Computed values

| crystal | space group | functional | remark | formation energy from the elements [eV atom⁻¹] |
|---|---|---|---|---|
| PtCoMg4Ba2 | Pm, No. 6 | r2SCAN meta-GGA | - | -0.2 |
| SnGeBi4Te8 | C2/m, No. 12 | TM | doubtful: it includes the strain energy of another functional's geometry | -0.2 |
| Cu7Ti2 | C2/m, No. 12 | MACE-MPA-0 (machine-learned potential) | - | -0.1 |
| Sn9Si2C | P3m1, No. 156 | DFT (PBEsol) | - | 0.4 |
| Cu2BiSbS2F4 | Amm2 | DFT-LDA | doubtful: it includes the strain energy of another functional's geometry | -1.4 |
| BiSn3Ag4Ba2 | P-4m2, No. 115 | r2SCAN meta-GGA | - | -0.4 |
| Ni2AgSn | Ama2 | HSE06 hybrid DFT | - | 0.0 |
| ordered W0.4Mo0.6N | P-6m2, No. 187 | PET-OMat-S (machine-learned potential) | - | -0.3 |